Calculated properties

Calculations on CO adsorbed on bare diamond(100), with symmetric dimers (2×1) (coverage 0.99 per nm², intact) with r2SCAN+rVV10 (remark: a lower magnetic state wasn't used) yield a min d(C–C) (adsorbate–substrate) of 1.49 Å and a maximum adsorption-induced C–O bond length change of 0.056 Å.